crystal	space group	system	functional	remark	result
As1 In1 S3	Cmc2$_1$	conduction electrons	r2SCAN + spin-orbit coupling	The undoped crystal's own electrons and holes change the coefficient by 10 μV/K or more up to 10¹⁸ per cm³ at 900 K, and the second set's often at heavier doping and lower temperature too. Those values hang on the gap, and on giving electrons and holes the same relaxation time. r2SCAN usually makes a gap too narrow. HSE06 gives these bands a gap of 1.48 eV	Seebeck coefficient α for a doping density of 1e+18/cm³ at 600 K -553 uV/K; Seebeck coefficient α for a doping density of 1e+19/cm³ at 600 K -356 uV/K; Seebeck coefficient α for a doping density of 1e+20/cm³ at 600 K -176 uV/K; Seebeck coefficient α for a doping density of 1e+21/cm³ at 600 K -68 uV/K
Cu2 Ge1 Hg1 S2 Te2	Fmm2	conduction electrons	HSE06 + spin-orbit coupling	-	Seebeck coefficient α for a doping density of 1e+18/cm³ at 600 K -353 uV/K; Seebeck coefficient α for a doping density of 1e+19/cm³ at 600 K -219 uV/K; Seebeck coefficient α for a doping density of 1e+20/cm³ at 600 K -85 uV/K